Calculated properties

CC(O)CHCO* dissociation into OCCHCO* and C* on Ru(10$\bar{1}$1) / harmonic transition-state theory on r2SCAN+rVV10//rev-vdW-DF2 (remark: the same calculation in rev-vdW-DF2 missed its lab check on barriers) / log10 of the forward rate coefficient in s⁻¹ at 200 °C 3.8 / log10 of the forward rate coefficient in s⁻¹ at 300 °C 5.6 / log10 of the forward rate coefficient in s⁻¹ at 400 °C 6.9 / log₁₀(k_−1/s⁻¹), reverse step, per site with θ = 1 for each reacting adsorbate, T = 300 °C -3.0
O-transfer step from adsorbed CCO to the Mo(321) surface, CCO* → C2* + O* / harmonic transition-state theory on RPBE//rev-vdW-DF2 / log10 of the forward rate coefficient in s⁻¹ at 200 °C 10.0 / log10 of the forward rate coefficient in s⁻¹ at 300 °C 10.5 / log10 of the forward rate coefficient in s⁻¹ at 400 °C 10.9 / log₁₀(k_−1/s⁻¹), reverse step, per site with θ = 1 for each reacting adsorbate, T = 300 °C -3.4